compound; symmetry; system; functional; remark; result
SiC; P63mc; single Shockley stacking fault (2,4) on (0001), 6H polytype, Zhdanov numbers counted towards the Si face; r²SCAN; -; "expansion normal to the fault 0.00 Å; step in an electron's potential energy across the fault (going towards the cation face) 0.000 eV"
gas-phase reaction SiF3(NEtMe) → SiF3(NHMe) + C2H4; -; -; transition-state theory on ωB97M(2)//PBE0-D3(BJ); not checked against measurements; "log10 of the high-pressure rate constant in s⁻¹ (200 °C) -21.6; log10 of the high-pressure rate constant in s⁻¹ (300 °C) -15.4; log10 of the high-pressure rate constant in s⁻¹ (400 °C) -11.0"
gaseous V(OMe)⁻; -; quartet, anion of: methoxovanadium; ωB97X-D3(BJ); -; V-O distance 1.867 Å
the reaction AlH2(N(CH3)2)* → AlH2* + N(CH3)2* on Al-terminated θ-CuAl2(001); -; -; rev-vdW-DF2; -; "Al-N distance in the transition state (breaking bond) 4.04 Å; magnitude of the transition state's imaginary frequency (rigid slab) 36 cm-1; net Bader charge on the adsorbate in the transition state -1.32 e; zero-point correction to the forward barrier -0.08 eV"
CHOH on Cu(111); -; -; rev-vdW-DF2; this method missed its lab check; formation energy (against CH4(g), H2O(g) and H2(g)) 2.48 eV
hydroxylated m-HfO2(-111) with terminal and bridging OH coverages of 2.3 and 2.3 nm⁻²; -; "F atom (bonded to W; F-W 1.84 Å; one of 2 alike) of intact adsorbed WF6, coverage 0.76 per nm²"; HSE06 ΔSCF on r²SCAN+rVV10 geometries; not checked against measurements; core-level F 1s binding-energy shift (relative to F bonded to W in gaseous WF6) -3.06 eV
a-InGaZnO4 (cooling rate 270 K/ps); -; O atom (bonded to 2 In and 2 Ga at 1.86 to 2.26 Å), defect-free, quenched sample 1; LAK on r²SCAN geometries; "such values missed their lab check; a learned potential made the glass; the sign means little, as η is near 1"; quadrupole coupling C_Q of ¹⁷O -2.29 MHz
bare Ru(0001); -; ordered monolayer of the carboxylic acid C13H10O2 (R-COOH → RCOO* + ½ H2, R = biphenyl-4-yl), 3.17 molecules per nm², 1 per cell; r²SCAN+rVV10 on rev-vdW-DF2 geometries; not checked against measurements; "reaction energy per molecule (from the uncoated surface and the gas, negative if favourable) -2.05 eV; work function of the uncoated surface 5.17 eV"
the gas-phase dissociation SiMe2(OiPr)⁻ → SiMe(OiPr) + CH3⁻; -; -; ωB97M-V//ωB97X-D3(BJ); not checked against measurements; dissociation energy at 0 K 3.08 eV
a 4-atom Sn cluster on bare cubic TaN(100), distorted; -; lowest form found, unreacted with the surface; r²SCAN+rVV10; "this method missed its lab check; the slab's magnetism may be an artefact; a soft, vacancy-free slab, unlike the real crystal"; "binding energy per atom against isolated adatoms (positive if bound) -0.07 eV; energy to detach one atom as an isolated adatom -0.02 eV; binding energy per atom against free atoms (positive if bound) 3.49 eV; energy to split into adsorbed clusters of 2 and 2 atoms -0.14 eV"
fluorinated hexagonal La2O3(0001), with 15.0 F per nm²; -; "surface F atom (bonded to 4 La; 2.3 Å below the surface's top heavy atom; one of 4 alike)"; PBEsol ΔSCF on r²SCAN+rVV10 geometries; "its lab check passed, but had no case like this; one of several forms of this termination; the surface is metastable, as it has a lower form; a little less sure, as it converged slowly"; core-level F 1s binding energy (from the vacuum level, calibrated to one measured line) 690.42 eV
ligand-dissociation step Ir(CH3C(O)CC(CH3)O)* ⟶ Ir* + CH3C(O)CC(CH3)O* at the Ir(111) surface; -; -; r²SCAN+rVV10//rev-vdW-DF2; the same calculation in rev-vdW-DF2 missed its lab check; activation barrier from the adsorbed reactant 0.97 eV
a 5-layer stack of BN in Ab Bc Ca Ab Ca stacking; -; sites lettered from the bottom, anions in capitals; rev-vdW-DF2; not checked against measurements; "valence band maximum relative to the vacuum above -5.755 eV; conduction band minimum relative to the vacuum above -1.772 eV"
diamond-cubic Ge; Fd-3m; H on Ge's site, charge -3, H relaxed off the site, like an interstitial beside a vacancy, no free-carrier scattering, 1e20 defects/cm³; HSE06 (partly with r²SCAN force constants) + T-matrix and Boltzmann transport; "the same calculation in r2SCAN missed its lab check on dopants that give free carriers; rough, as its electronic state depends on the k-points; rough, as an atom is too loosely held to be harmonic"; "mean phonon-defect scattering rate from the mass change alone (0.5 THz) 0.0098 ns⁻¹; mean phonon-defect scattering rate from the mass change alone (1 THz) 0.16 ns⁻¹; mean phonon-defect scattering rate from the mass change alone (1.5 THz) 0.85 ns⁻¹; mean phonon-defect scattering rate from the mass change alone (2 THz) 4.5 ns⁻¹; mean phonon-defect scattering rate from the mass change alone (3 THz) 33 ns⁻¹; mean phonon-defect scattering rate from the mass change alone (4 THz) 64 ns⁻¹"
gas-phase dissociation SeO(OH)2⁻ (in loosely held pieces) → SeO(OH) + OH⁻; -; -; ωB97M-V//ωB97X-D3(BJ); not checked against measurements; dissociation energy at 0 K 2.93 eV
dissociation of adsorbed Ti(CH3)Cl into adsorbed Ti(CH3) and Cl on the N/Ti-terminated TiN(100) surface; -; -; RPBE//rev-vdW-DF2; this method puts whole depositions too far uphill; reaction energy (each species adsorbed separately) 1.46 eV
diamond cubic silicon; Fd-3m; Hf_i defect, charge +1, spin 3/2, about Td symmetry, nucleus: Si with 4 Si at 2.34 to 2.46 Å and 1 Hf at 2.80 Å, 2.8 Å from the atom with the most spin, mean of 6 alike; r²SCAN on HSE06 geometries; -; net spin on the atom (in its Voronoi cell) 0.151 electrons
a-InGaZnO (In:Ga:Zn = 3:1:1); -; "O atom (bonded to 2 In and 2 Ga; 2.35 Å from the defect) at interstitial H (charge -1; as H on metal; nearest metals Ga at 1.7 Å, In at 1.8 Å, Zn at 2.7 Å, In at 3.2 Å and In at 3.3 Å)"; r²SCAN; "not checked against measurements; a learned potential made the glass; usually not the lowest form at this charge; without the cell's charged background, about 0.2 eV higher per unit of positive charge; with the core hole its sign may differ"; "initial-state O 1s binding-energy shift (relative to its element's mean in the defect-free film) 0.28 eV; initial-state O 1s binding-energy shift (relative to the same atom without the defect) -0.36 eV"
SiI2 adsorbed on Si-terminated PtSi(011) (axes b < a < c); -; -; rev-vdW-DF2; this method missed its lab check; "adsorption energy (negative if bound) -2.32 eV; formation energy (against HI(g), SiH4(g) and H2(g)) -2.41 eV"
amorphous Si3N4 with 4.3 NH2 and 4.3 NH per 100 Å² of surface; -; "reaction Ru(dmbd)(CO)3 → RuC9H10O3(NH2)* (in which the surface's Si-N bond parts, with what it took from the surface in brackets; Ru(dmbd)(CO)3 = tricarbonyl(2,3-dimethylbutadiene)ruthenium) at a full inhibitor layer of acetylacetone (enol) (bound by Hacac + NH2* → C5H7O2* + NH3; 3.4 per nm²), less one molecule per cell,, 1.16 nm² cell"; ωB97M-V//r²SCAN+rVV10; "not checked against measurements; its edge-sharing tetrahedra may be unusually reactive; one patch of a glass that a learned potential made; the slab has a lower form"; "transition-state energy (relative to the separated reactants) 1.02 eV; activation barrier (from the adsorbed state) 1.88 eV; shift of the transition-state energy by the inhibitor (inhibited less uninhibited surface, each at its best site) -0.05 eV; reaction energy (from the separated reactants to the adsorbed products) 0.55 eV"
HCN* -> CH* + N* on RhSi(011) with the MnP structure, Si-terminated, in the b < a < c setting; -; -; harmonic transition-state theory on rev-vdW-DF2; this method missed its lab check on barriers; "log10 of the forward rate constant in s⁻¹ (200 °C) -11.1; log10 of the forward rate constant in s⁻¹ (300 °C) -7.0; log10 of the forward rate constant in s⁻¹ (400 °C) -4.0; log10 of the backward rate constant in s⁻¹ (300 °C, per site at unit coverages) 4.4; log10 of the reaction probability per collision from the gas (300 °C) -14.9"
•Ga≡N3 defect near the interface of SiO2 on polar-face Al0.25Ga0.75N; -; 0.6 Å into the Al0.25Ga0.75N from interface 1, the metal face, (0001), of Al0.25Ga0.75N against SiO2, total charge 0, reaction: among the atoms of Ga• + HF, a step that breaks O-H and forms O-H; r²SCAN; "one path at one site in one model; a more direct path may be much lower; more than one step, with one saddle converged; not checked against measurements"; reverse barrier 0.57 eV
reaction of adsorbed NH3 with adsorbed F to give adsorbed NH2 and adsorbed HF on Mo(110) pre-covered with 10.7 F atoms per nm²; -; 1.12 nm² cell; harmonic transition-state theory on optB88-vdW//rev-vdW-DF2; "the same calculation in rev-vdW-DF2 missed its lab check on clean surfaces' barriers; the layer rearranges into a higher form than its reference, and a lower one may exist; the layer has a lower arrangement that the search missed"; "log10 of the forward rate constant in s⁻¹ (200 °C, per site at unit coverages) 1.3; log10 of the forward rate constant in s⁻¹ (300 °C, per site at unit coverages) 3.3; log10 of the forward rate constant in s⁻¹ (400 °C, per site at unit coverages) 4.6"
ZrO2:Nd (6.25 cat%) in the monoclinic P21/c phase with compensating V_O on 1.56% of sites; -; stress-free, one quasi-random Zr30Nd2O63 cell; r²SCAN; not checked against measurements; "shortest edge of the pseudocubic cell 5.177 Å; middle edge of the pseudocubic cell 5.258 Å; longest edge of the pseudocubic cell 5.346 Å"
freestanding (001)-oriented HfO2 thin film 6 cation layers thick, cut from the ferroelectric orthorhombic Pca2_1 phase; -; polar axis c, 1×2 cell, with 2 × (OH⁻ added on the positive face and H⁺ added on the negative face), doped with 1 Al for Hf and 1 F for O per 52 Å² cell, dopants in the outermost cation layer at the polarization's negative face; r²SCAN on r²SCAN+rVV10 geometries; not checked against measurements; solution energy (taking up corundum and HF and giving off monoclinic HfO2 and H2O) -1.628 eV per Al
tetragonal (P42/nmc) ZrO2 with uncompensated vacancies on 1.56% of the O sites; -; clamped to the polar phase's (001) plane at +2% biaxial strain, in its own lowest orientation, Zr32O63 cell; r²SCAN; "not checked against measurements; the tetragonal cell is distorted, and is tetragonal only on average"; calculated band gap (counting any defect levels) 1.8 eV
Ge(OH)3-GeH3 + H2O2 reaction in water (Ge–Ge bond oxidation, Ge cluster model); -; 3 further explicit waters, etchant at 1 mol/L, multistep oxidation; ωB97M-V/SMD//B3LYP-D4; this method missed its lab check; "electronic energy of the reactant complex relative to the separated reactants -44.6 kJ/mol; electronic energy of the first transition state relative to the separated reactants (Ge-O forms and 2 H transfers) 22.8 kJ/mol; electronic energy of the intermediate relative to the separated reactants (adduct) 17.6 kJ/mol; electronic energy of the second transition state relative to the separated reactants (Ge-O forms, Ge-Ge breaks and O-O breaks) 61.8 kJ/mol; electronic energy of the product complex relative to the separated reactants -417.0 kJ/mol"
the gas-phase dissociative ionization e⁻ + Co(CO)(NO)(OH2) → Co(NO)(OH2) + CO⁺ + 2 e⁻; -; -; ωB97M-V//ωB97X-D3(BJ); "not checked against measurements; spin-contaminated"; thermochemical threshold energy at 0 K 15.44 eV
substitutional N at the O site in a-InGaZnO with In:Ga:Zn = 1:4:1; -; at an O site originally bonded to Ga at 1.83 Å, Ga at 1.92 Å, Ga at 2.15 Å; r²SCAN; "a learned potential made the glass; not checked against measurements, and a related check on crystals missed; a single hole may be bound too weakly; one site in one model; includes a lasting rearrangement of the glass"; effective correlation energy U -0.16 eV
amorphous In-Ga oxide (In:Ga = 3:1); -; "Ga atom (bonded to 5 O; 3.11 Å from the defect) at an O vacancy holding one H (charge +1; as H on metal; the missing O was bonded to 3 In and 1 Ga; nearest metals Ga at 1.7 Å, In at 2.2 Å, In at 2.5 Å, Ga at 3.3 Å and In at 3.4 Å)"; r²SCAN; "not checked against measurements; a learned potential made the glass; without the cell's charged background, about 0.2 eV higher per unit of positive charge; with the core hole its sign may differ"; "initial-state Ga 1s binding-energy shift (relative to its element's mean in the defect-free film) 0.19 eV; initial-state Ga 1s binding-energy shift (relative to the same atom without the defect) -0.01 eV"
substitutional F at the O site in a-InGaZnO with In:Ga:Zn = 1:1:4; -; at an O site originally bonded to Ga at 1.82 Å, Zn at 1.90 Å, Zn at 1.94 Å; r²SCAN; "a learned potential made the glass; not checked against measurements; one site in one model"; "reaction energy of filling the O vacancy (negative if favourable) (from ½F2, charge 0 when empty and +1 when filled, Fermi level at the conduction band minimum) -4.40 eV; reaction energy of filling the O vacancy (negative if favourable) (from ½F2, charge +2 when empty and +1 when filled, Fermi level at the conduction band minimum) -4.55 eV"
dissociative ionization of gas-phase GaO(OH) by electron impact to give Ga(OH)⁺ + O + 2e⁻; -; -; r²SCAN-D4//ωB97X-D3(BJ); not checked against measurements; thermochemical threshold energy at 0 K 12.88 eV